(110)-oriented RuAl with Al(N(CH3)2)2F adsorbed on its Al/Ru-terminated surface | detailed balance with unit sticking on rev-vdW-DF2 (remark: this method missed its lab check on binding energies) | log10 of the desorption rate constant in s⁻¹ (200 °C): -10.4 | log10 of the desorption rate constant in s⁻¹ (300 °C): -5.2 | log10 of the desorption rate constant in s⁻¹ (400 °C): -1.5
CH3CHCHC(CH3)O adspecies on the Al termination of Ni2Al3(10-11) | detailed balance with unit sticking on rev-vdW-DF2 (remark: this method missed its lab check on binding energies) | log10 of the desorption rate constant in s⁻¹ (200 °C): -14.3 | log10 of the desorption rate constant in s⁻¹ (300 °C): -8.5 | log10 of the desorption rate constant in s⁻¹ (400 °C): -4.5
Al(MeCp)I2 adsorbed on Al-terminated D023-ZrAl3(110) | detailed balance with unit sticking on optB88-vdW//rev-vdW-DF2 (remark: the same calculation in rev-vdW-DF2 missed its lab check on binding energies; some starts fell apart, so it may be short-lived) | log10 of the desorption rate constant in s⁻¹ (200 °C): -8.1 | log10 of the desorption rate constant in s⁻¹ (300 °C): -3.6 | log10 of the desorption rate constant in s⁻¹ (400 °C): -0.4
cyclo-CH2CHCHCH2CHCHCHCH adsorbed on Rh(100) | detailed balance with unit sticking on r²SCAN+rVV10//rev-vdW-DF2 (remark: the same calculation in rev-vdW-DF2 missed its lab check on binding energies) | log10 of the desorption rate constant in s⁻¹ (200 °C): -27.2 | log10 of the desorption rate constant in s⁻¹ (300 °C): -19.2 | log10 of the desorption rate constant in s⁻¹ (400 °C): -13.6
C2H6 adsorbed on η2-CuAl(001) terminated by Al and Cu (axes b < c < a) | detailed balance with unit sticking on rev-vdW-DF2 (remark: this method missed its lab check on binding energies) | log10 of the desorption rate constant in s⁻¹ (200 °C): 11.7 | log10 of the desorption rate constant in s⁻¹ (300 °C): 11.9 | log10 of the desorption rate constant in s⁻¹ (400 °C): 12.1
Al(N(CH3)2)2(Me-amd) adsorbed on Al-terminated NiAl(100), Me-amd: N,N'-dimethylacetamidinate | detailed balance with unit sticking on r²SCAN+rVV10//rev-vdW-DF2 (remark: the same calculation in rev-vdW-DF2 missed its lab check on binding energies) | log10 of the desorption rate constant in s⁻¹ (200 °C): -22.8 | log10 of the desorption rate constant in s⁻¹ (300 °C): -14.8 | log10 of the desorption rate constant in s⁻¹ (400 °C): -9.2
Al(CH3CH(CH2)CH3)2Cp adsorbed on Al/Cu-terminated θ-CuAl2(101) | detailed balance with unit sticking on r²SCAN+rVV10//rev-vdW-DF2 (remark: the same calculation in rev-vdW-DF2 missed its lab check on binding energies) | log10 of the desorption rate constant in s⁻¹ (200 °C): 2.3 | log10 of the desorption rate constant in s⁻¹ (300 °C): 5.1 | log10 of the desorption rate constant in s⁻¹ (400 °C): 7.1
cyclo[CH2CH2CH2CH2CH2CH2CHCH] adsorbed on Ir(100) | detailed balance with unit sticking on RPBE//rev-vdW-DF2 (remark: the same calculation in rev-vdW-DF2 missed its lab check on binding energies) | log10 of the desorption rate constant in s⁻¹ (200 °C): 12.0 | log10 of the desorption rate constant in s⁻¹ (300 °C): 13.0 | log10 of the desorption rate constant in s⁻¹ (400 °C): 13.7